{"compound": "Sr4Nb5O15", "space_group": "C2/m", "method": "r2SCAN", "formation energy [eV per atom]": -3.12}
{"compound": "CuBS2", "space_group": "Pna21", "system": "(120) surface", "method": "r2SCAN", "surface energy [J/m²]": 0.43}
{"compound": "O3 Se2 Te2", "space_group": "No. 5", "method": "r2SCAN+rVV10", "volume [Å³ per atom]": 20.3}
{"compound": "Mn1 O6 Os2", "space_group": "No. 136", "method": "r2SCAN+U", "density [g/cm³]": 9.00, "energy above competing phases [meV/atom]": -9, "states at Fermi level [per eV per atom]": 0.10}
{"compound": "B2 Ca1 Hf1 O6", "space_group": "No. 146", "method": "PBE0", "calculated least direct gap [eV]": 7.70, "calculated band gap with spin-orbit coupling [eV]": 7.68, "density [g/cm³]": 4.89, "energy above competing phases [meV/atom]": 11}
{"compound": "Bi2 Ni3 S2", "space_group": "No. 59", "method": "r2SCAN+rVV10", "net magnetic moment [μB per atom]": 0.00}
{"compound": "Al1 B1 Co1", "space_group": "No. 12", "method": "r2SCAN", "net magnetic moment [μB per atom]": 0.05}
{"compound": "Ge1 O6 Sr2 Ti1", "space_group": "No. 141", "method": "r2SCAN", "net magnetic moment [μB per atom]": 0.00}
{"compound": "Ti5Mn8", "space_group": "Cm", "method": "r2SCAN", "net magnetic moment [μB per atom]": 0.17}
{"compound": "Ni3VO5", "space_group": "Pca21", "method": "r2SCAN+U", "formation energy [eV per atom]": -1.63}
{"compound": "Fe3 Ru1 Y2", "space_group": "No. 166", "system": "(0001) surface", "method": "PBEsol", "surface energy [J/m²]": 2.05}
{"compound": "Ni1 O5 Zn1 Zr1", "space_group": "No. 13", "method": "r2SCAN+U", "formation energy [eV per atom]": -1.99}
{"compound": "B2 Mn2 Y1", "space_group": "No. 139", "system": "(103) surface", "method": "r2SCAN", "surface energy [J/m²]": 1.83}
{"compound": "Hg3Ti6N5", "space_group": "P63/mmc", "method": "r2SCAN", "volume [Å³ per atom]": 12.5}
{"compound": "Ni3 Pt4", "space_group": "No. 71", "system": "(701) surface", "method": "r2SCAN", "work function [eV]": 5.16}
{"compound": "Mg1 N4 Ta2", "space_group": "No. 9", "method": "B3LYP", "volume [Å³ per atom]": 12.6}
{"compound": "Co2 Ge5 Mn3", "space_group": "No. 12", "method": "r2SCAN", "volume [Å³ per atom]": 14.4}
{"compound": "Bi3 W1", "space_group": "No. 156", "method": "r2SCAN+rVV10", "formation energy [eV per atom]": 0.05}
{"compound": "Fe5 O11 Os1 Sr1", "space_group": "No. 186", "system": "transition: Curie", "method": "HSE06 fit to orders, Monte Carlo", "Curie temperature by the fit to orders in HSE06 [K]": 593}
{"compound": "Cu3 Hf1 O5", "space_group": "No. 2", "method": "r2SCAN+U", "calculated least direct gap [eV]": 1.56}
{"compound": "Pd8As", "space_group": "Cmmm", "method": "r2SCAN", "shear modulus [GPa]": 53, "Young's modulus [GPa]": 144}
{"compound": "Au1 Re3 Ta7", "space_group": "No. 107", "method": "r2SCAN", "volume [Å³ per atom]": 17.0}
{"compound": "D019 TiCo3", "system": "double counting: fixed, bands: r2scan, kelvin: 600", "method": "r2SCAN+DMFT at 600 K with a fixed double counting", "magnetic ions' share of the states at the poorer edge of the gap by DMFT, taken as 0 if there is no gap or a wide band sets it [%]": 0.00}
{"compound": "Fe2 Hf1 Se4", "space_group": "No. 15", "method": "HSE06+D3", "formation energy [eV per atom]": -1.01}
{"compound": "In1 N6 W2 Y1", "space_group": "No. 47", "method": "r2SCAN", "calculated band gap [eV]": 0.00}
{"compound": "O4 Ru1 Ti1", "space_group": "No. 113", "method": "r2SCAN+U", "formation energy [eV per atom]": -2.26}
{"compound": "Mn3 Nb2 Si1", "space_group": "No. 194", "system": "(10-10) surface", "method": "r2SCAN", "surface energy [J/m²]": 2.38}
{"compound": "Ba2CuO3", "space_group": "Immm", "system": "(001) surface", "method": "r2SCAN", "ionization potential [eV]": 2.00}
{"compound": "Cu5 O4 Y1", "space_group": "No. 13", "method": "r2SCAN+rVV10", "formation energy [eV per atom]": -1.29}
{"compound": "B6 Na2 Se3", "space_group": "No. 167", "method": "r2SCAN", "net magnetic moment [μB per atom]": 0.00}
{"compound": "Mg1 P2 Sn1", "space_group": "No. 29", "method": "HSE06", "calculated band gap [eV]": 2.16}
{"compound": "Au1 Cu1 O5 V1", "space_group": "No. 12", "method": "r2SCAN+U", "volume [Å³ per atom]": 14.2}